Within transition-state theory on RPBE//r²SCAN+rVV10, the reaction Ge-H* + AlMe3 → Ge-Me* + AlHMe2 (ligand's swap with surface hydrogen) on 2×1-reconstructed Ge(100) with each dimer atom terminated by one H (surface cell area 1.28 nm²) (remark: not checked against measurements) is found to have a log10 of the reaction rate per free site in s⁻¹ from the gas at 1 Torr and 100 °C of -19.6, a log10 of the reaction rate per free site in s⁻¹ from the gas at 1 Torr and 200 °C of -15.6, a log10 of the reaction rate per free site in s⁻¹ from the gas at 1 Torr and 300 °C of -13.0 and a log10 of the reaction rate per free site in s⁻¹ from the gas at 1 Torr and 400 °C of -11.2.
Within transition-state theory on r²SCAN+rVV10, the reaction In-O-H* + InMe3 → In-O-InMe2* + CH4 (next cycle's ligand exchange; following O-H* + InMe3 → O-InMe2* + CH4 and then O-InMe2* + H2O → O-InMe(OH)* + CH4 and then O-InMe(OH)* + H2O → O-In(OH)2* + CH4; the grafted In is bonded to one O and one OH of the surface) on (101)-oriented alpha-cristobalite SiO$_{2}$ with a silanol number of 4.9 OH/nm2 (all single silanols) (1.63 nm² surface cell) (remark: this method missed its lab check on barriers; the reference surface relaxed to a lower form; the starting fragment isn't quite the equation's) is found to have a log10 of the reaction rate per free site (s⁻¹) from the gas phase at 1 Torr and 100 °C of 1.3, a log10 of the reaction rate per free site (s⁻¹) from the gas phase at 1 Torr and 200 °C of 0.9, a log10 of the reaction rate per free site (s⁻¹) from the gas phase at 1 Torr and 300 °C of 0.6, a log10 of the reaction rate per free site (s⁻¹) from the gas phase at 1 Torr and 400 °C of 0.4, a log10(k/s⁻¹) from the adsorbed state at 100 °C of 3.8 and a log10(k/s⁻¹) from the adsorbed state at 200 °C of 5.5.
Within transition-state theory on RPBE//r²SCAN+rVV10, the etch step (*Si)2(*SiH)SiH + CF3(g) → (*Si)2(*SiH)Si• + CHF3(g) (CF3• taking H) on dimerized Si(100)-(2×1) with one terminal Si-H bond per dimer atom (1.18 nm² supercell) (remark: r2SCAN+rVV10 missed its lab check on barriers; semilocal DFT tends to lower or remove radicals' barriers) is found to have a log10 of the reaction rate per free site in s⁻¹ from the gas phase at 1 Torr and 25 °C of -0.6, a log10 of the reaction rate per free site in s⁻¹ from the gas phase at 1 Torr and 250 °C of 0.8 and a log10 of the reaction rate per free site in s⁻¹ from the gas phase at 1 Torr and 600 °C of 1.8.